Calculated properties

## Zr-In compound Zr3In, thin film exposing the (0001) face, ~10 Å thick, outermost In replaced by Sn
HSE06 results
average DOS within approximately ±0.2 eV of the Fermi level: 0.999 states/eV per atom

## SrCaAg (C2/m)
PBEsol results
average DOS within approximately ±0.2 eV of the Fermi level: 0.710 states/eV per atom

## Fe4PtNi, (110) film, about 8 Å thick (on the ordered crystal's own axes), with Cu for the outermost Fe
HSEsol results
average DOS within approximately ±0.2 eV of the Fermi level: 0.344 states/eV per atom
spin polarization ratio near the Fermi energy: -35.20 %
largest local magnetic moment (spin contribution): 3.275 μ_B

## half-Heusler BiNiZr (110), 11.0 Å thick layer
PBEsol results
average DOS within approximately ±0.2 eV of the Fermi level: 0.535 states/eV per atom

## Nb-Ir-Pt compound Nb3IrPt2 (P4/mmm, tetragonal), (110) surface, 7.9 Å thick layer
r2SCAN+SOC results
average DOS within approximately ±0.2 eV of the Fermi level: 1.020 states/eV per atom

## CrFeSb4 (P2/m), (110) surface, 11.1 Å film
r2SCAN results
average DOS within approximately ±0.2 eV of the Fermi level: 0.339 states/eV per atom
spin polarization ratio near the Fermi energy: -11.51 %
largest local magnetic moment (spin contribution): 3.669 μ_B

## Ti-Mn-Rh compound Ti4MnRh3 (P4/mmm, tetragonal), (110) surface, 8.4 Å thick layer
PBEsol results
average DOS within approximately ±0.2 eV of the Fermi level: 0.929 states/eV per atom

## La-Ir-In compound LaIrIn4 (Pmma, orthorhombic), (001) surface, 14.9 Å thick layer
PBEsol results
average DOS within approximately ±0.2 eV of the Fermi level: 0.432 states/eV per atom

## Cu-Al compound Cu2Al5 (I4/mmm, tetragonal), (110) surface, 9.9 Å thick layer
HSEsol results
average DOS within approximately ±0.2 eV of the Fermi level: 0.323 states/eV per atom

## hafnium iron germanide (HfFeGe) (P4/nmm, tetragonal), (100) surface, 9.6 Å thick layer
PBEsol results
average DOS within approximately ±0.2 eV of the Fermi level: 0.793 states/eV per atom
spin polarization ratio near the Fermi energy: -15.89 %
largest local magnetic moment (spin contribution): 1.560 μ_B

## Y3CuGa2Al3 (P-62m), (10-10) surface, 6.0 Å film
r2SCAN results
average DOS within approximately ±0.2 eV of the Fermi level: 0.775 states/eV per atom

## LaZrPd2 (P4/mmm)
r2SCAN+rVV10 results
average DOS within approximately ±0.2 eV of the Fermi level: 0.824 states/eV per atom
average Fermi velocity: 4.247 10⁵ m/s

## Zr-Rh-Au compound Zr2Rh2Au (P4/mbm, tetragonal), (100) surface, 3.7 Å thick layer
rev-vdW-DF2 results
average DOS within approximately ±0.2 eV of the Fermi level: 1.343 states/eV per atom

## Ba-Y-Ru compound BaY3Ru (P63/mmc, hexagonal), (10-10) surface, 20.2 Å thick layer
HISS results
average DOS within approximately ±0.2 eV of the Fermi level: 0.922 states/eV per atom

## Ti2MoAu (Fm-3m)
HISS results
average DOS within approximately ±0.2 eV of the Fermi level: 0.718 states/eV per atom
average Fermi velocity: 3.898 10⁵ m/s

## Mg-Rh compound Mg2Rh, thin film exposing the (110) face, with a thickness of about 11 Å
LDA results
average DOS within approximately ±0.2 eV of the Fermi level: 0.462 states/eV per atom

## Sr-Ag-In-Sn compound SrAgIn2Sn (I4mm, tetragonal), (100) surface, 4.6 Å thick layer
HSE06 results
average DOS within approximately ±0.2 eV of the Fermi level: 0.432 states/eV per atom

## calcium lanthanum silver germanide (Ca2LaAg2Ge2) (R-3m, rhombohedral), (11-20) surface, 4.6 Å thick layer
PBEsol results
average DOS within approximately ±0.2 eV of the Fermi level: 0.632 states/eV per atom

## Y2InP (R-3m), (11-20) surface, 3.9 Å film
r2SCAN results
remark: doubtful
average DOS within approximately ±0.2 eV of the Fermi level: 0.694 states/eV per atom

## TaBSe (R-3m, rhombohedral), 2D sheet, number of layers: 1
HSEsol results
average DOS within approximately ±0.2 eV of the Fermi level: 0.156 states/eV per atom

## Pt-Au-Sn compound PtAuSn4 (P4/mmm, tetragonal), (101) surface, 7.6 Å thick layer
N12 results
remark: doubtful
average DOS within approximately ±0.2 eV of the Fermi level: 0.399 states/eV per atom

## Cr-Mn compound Cr5Mn, thin film exposing the (100) face, slab thickness ca. 13 Å, Miller indices {100} in the underlying cubic lattice, Mo substitution at the outermost Cr positions
BEEF-vdW results
average DOS within approximately ±0.2 eV of the Fermi level: 0.950 states/eV per atom

## Ti-Ru compound Ti2Ru (Cmcm, orthorhombic), (001) surface, 11.0 Å thick layer
HISS results
average DOS within approximately ±0.2 eV of the Fermi level: 0.585 states/eV per atom

## LaCr2P2 (I4/mmm), (101) surface, 3.6 Å film
r2SCAN results
average DOS within approximately ±0.2 eV of the Fermi level: 0.554 states/eV per atom
spin polarization ratio near the Fermi energy: 49.82 %
largest local magnetic moment (spin contribution): 3.545 μ_B

## yttrium monocarbide (YC) (C2/m, monoclinic)
r2SCAN+SOC results
average DOS within approximately ±0.2 eV of the Fermi level: 0.577 states/eV per atom

## Ir2CaSiGe (P4/nmm, tetragonal)
r2SCAN-L results
average DOS within approximately ±0.2 eV of the Fermi level: 0.471 states/eV per atom

## W-Pt-Ni compound WPt3Ni (C2/c, monoclinic), (001) surface, 8.8 Å thick layer
PBEsol results
average DOS within approximately ±0.2 eV of the Fermi level: 0.922 states/eV per atom

## Sc3AsTe (010) (P21/m, monoclinic), 7.9 Å thick layer
LDA results
average DOS within approximately ±0.2 eV of the Fermi level: 1.044 states/eV per atom

## Ta-W-Mo compound Ta2WMo8 (C2/m, monoclinic), (001) surface, 13.6 Å thick layer
r2SCAN results
average DOS within approximately ±0.2 eV of the Fermi level: 0.763 states/eV per atom

## BiAuPtBaSb (100) (P21/m, monoclinic), 9.8 Å thick layer
HSE12s+SOC results
average DOS within approximately ±0.2 eV of the Fermi level: 0.338 states/eV per atom

## zirconium manganese germanide (ZrMnGe) (I4/mmm, tetragonal), (100) surface, 11.3 Å thick layer
r2SCAN+rVV10 results
average DOS within approximately ±0.2 eV of the Fermi level: 0.670 states/eV per atom
spin polarization ratio near the Fermi energy: -2.81 %
largest local magnetic moment (spin contribution): 4.279 μ_B

## Pd2Ni2Zn3 (R-3m), (110) surface, 10.5 Å film
mBEEF results
average DOS within approximately ±0.2 eV of the Fermi level: 0.463 states/eV per atom